{"formula": "V_N near the Si3N4/GaN interface on the polar faces of GaN", "case": "a-Si3N4/GaN(000-1) N-face, interface 2, 2.2 Å into the a-Si3N4, site bonded to 3 Si", "xc": "HSE06", "remark": "one site in one model; a metastable level; its rebonding leaves an atom further out short of a bond; not converged with the cell's size; this method missed its lab check; includes rebonding", "vertical transition level relative to the valence band maximum of GaN, q = +2 → +1 [eV]": 2.53, "structural relaxation energy after vertical charging, q = +2 to q = +1 [eV]": 1.40, "total mass-weighted displacement, +2/+1 [amu^½ Å]": 2.4}